Simulation summary

When a Zn atom (bonded to 5 O; 3.86 Å from the defect) at interstitial H (charge +1; as a hydroxyl; nearest metals Zn at 2.3 Å, Zn at 2.5 Å, Zn at 2.5 Å, In at 2.6 Å and In at 2.7 Å) in amorphous In-Ga-Zn-O (In:Ga:Zn = 3:1:2) is calculated with LAK on r2SCAN geometries (remark: such values missed their lab check; a learned potential made the glass), the ⁶⁷Zn quadrupole coupling constant (C_Q) is -28.4 MHz.